DFT results

cubic gallium arsenide, iron interstitial, charge +1, spin 3/2, about C3v symmetry by HSE06 hybrid DFT → sum of As atomic spin populations 0.05 electrons, sum of Fe atomic spin populations 2.90 electrons, sum of Ga atomic spin populations 0.05 electrons